DFT results

We ran vdW-DF3-opt2 on Sr_Ba (site 2 of 2) in trigonal Ba3Cu4P4 [P-3m1] (1/9 substitution) (remark: doubtful: it includes the strain energy of another functional's geometry) and found that its energy of substitution is -0.15 eV.
When Br_O (site 4 of 8) in monoclinic SiO2 [C2/m] (1/24 substitution) is calculated with r2SCAN, the energy of substitution is 6.04 eV.
When In_Sc (site 2 of 2) in tetragonal Sc4GaN5 [I4/mmm] (1/20 substitution) is calculated with PBEsol, the energy of substitution is 4.79 eV.
We ran TM on Al substituting for S in GaS [R-3m] (1 in 26) (remark: doubtful: it includes the strain energy of another functional's geometry) and found that its energy of substitution is 4.46 eV.
When Hf_Zr in rhombohedral Zr2FeAl3 [R-3m] (1/8 substitution) is calculated with r2SCAN, the energy of substitution is 0.16 eV.
We ran HSE06 on Ni_Si (site 2 of 3) in orthorhombic SrSi6 [Cmcm] (1/36 substitution) (remark: doubtful: it includes the strain energy of another functional's geometry) and found that its energy of substitution is -1.50 eV.
When Pt_Ir in hexagonal Sr5Ir3O12 [P-62m] (1/6 substitution) is calculated with PBEsol, the energy of substitution is 0.68 eV.
When Cl substituting for N in SiN2 [Pa-3] (1 in 16) is calculated with SevenNet-l3i5 (machine-learned potential), the energy of substitution is 3.64 eV.
We ran HSE06 on As_Si in monoclinic Sr3Pd7Si2 [C2/m] (1/6 substitution) (remark: doubtful: it includes the strain energy of another functional's geometry) and found that its energy of substitution is 0.48 eV.
We ran LDA on Ru_Nb in body-centered cubic Nb (1/32 substitution) (remark: doubtful: it includes the strain energy of another functional's geometry) and found that its energy of substitution is -0.88 eV.
We ran r2SCAN on As_Bi (site 1 of 3) in orthorhombic HfZr3Bi4 [Pmmn] (1/16 substitution) and found that its energy of substitution is -1.43 eV.
We ran PET-OMAD-S (machine-learned potential) on Cd_In in trigonal InGaAsSb [P3m1] (1/9 substitution) and found that its energy of substitution is 0.41 eV.
When Nb_Zr in rhombohedral Zr2PdAl3 [R-3m] (1/8 substitution) is calculated with r2SCAN, the energy of substitution is 0.50 eV.
When Cu substituting for Pd (next to 8 Ag and 4 Pd) in Pd4Ag5 [C2/m] (1 in 16) is calculated with r2SCAN, the energy of substitution is 0.22 eV.
When Sr_Y in tetragonal LaYAgZn [P4mm] (1/8 substitution) is calculated with HSE06, the energy of substitution is 0.64 eV.
We ran PBEsol on Cd substituting for Ge in chalcopyrite ZnGeP2 [I-42d] (1 in 8) and found that its energy of substitution is 1.53 eV.